DFT (PBE) predicts that TaSiC2(11-20) [No. 186] (8.0 Å film) has a D(E) averaged from about 0.2 eV below to about 0.2 eV above EF of 0.317 states/eV per atom.

As measured, SrTiO3 (Pm-3m) has a band gap of 3.2 eV (bulk). r2SCAN meta-GGA predicts that cubic SrTiO3 has a computed E_gap of 2.23 eV.

DFT (PBE) gives a (11-20) slab of yttrium indium nitride YInN2 [No. 166] (6.9 Å film) an average distance from each atom to its closest neighbor of 2.220 Å, a film thickness (nucleus to nucleus) of 5.158 Å and a minimum distance between any two atoms of 2.180 Å.

DFT (PBE) gives a neutral C vacancy in rock-salt VC [Fm-3m] (32-atom cell, C-rich) (remark: doubtful: it includes the strain energy of another functional's geometry) a formation energy of -0.50 eV.

r2SCAN meta-GGA gives BaSrTiSnO6 [No. 216] a heat of formation of -2.94 eV atom⁻¹.

DFT (PBEsol) predicts that TiTaGe2Si2(100) [No. 5] (4.3 Å film) has a D(E) averaged from about 0.2 eV below to about 0.2 eV above EF of 0.425 states/eV per atom.

r2SCAN meta-GGA gives the vanadium manganese aluminum oxide VMn2AlO6 [No. 146] (remark: not the ground state) a largest on-site spin moment of 3.839 μB.

vdW-DF-cx predicts that YOH [No. 129] (remark: doubtful: it includes the strain energy of another functional's geometry) has a heat of formation of -2.49 eV atom⁻¹.

DFT-LDA predicts that SbScSe2Te [No. 160] (remark: doubtful: it includes the strain energy of another functional's geometry) has a heat of formation of -0.83 eV atom⁻¹.

AM05 predicts that the neutral Li vacancy in NaLiClBr [No. 160] (28-atom cell) (remark: doubtful: the moment doesn't fit the electron count, so bands are partly filled on this k-mesh) has a net μ_spin per cell of 0.828 μB and a largest on-site spin moment of 0.112 μB.

DFT (PBEsol) predicts that a (001) slab of cobalt nickel silicide CoNiSi2 [No. 4] (13.3 Å film) has an average distance from each atom to its closest neighbor of 2.295 Å, a film thickness (nucleus to nucleus) of 11.83 Å and a minimum distance between any two atoms of 2.260 Å.

rev-vdW-DF2 gives a sheet of alpha-MoCl3 [C2/m] (1 layer) an ionisation energy of 5.51 eV.